compound  case  functional  remark  increase in s-electron count within the atomic sphere relative to the same atom without the defect
reduced-density amorphous InGaZnO4 (ρ = 5.24 g cm⁻³)  Ga atom (with a share of the trapped electrons; neighbours O at 1.88, 1.90 and 1.96 Å; nearest metal Zn at 2.51 Å; 1.62 Å from the defect) at an O vacancy (charge 0; the missing O was bonded to 2 In, 1 Ga and 1 Zn; nearest metals Ga at 1.6 Å, Zn at 1.7 Å, In at 2.5 Å, In at 3.2 Å and Ga at 3.8 Å)  DFT-r2SCAN  a learned potential made the glass  0.09